Computed values

cubic GeV4Se4S4 (F-43m) by DFT-r2SCAN => bulk modulus K 53 GPa